formula  space group  system  functional  E_surf [J/m2]
Mn2Fe  #15  (001) face, 5.9 Å film  MEAM (force field)  1.55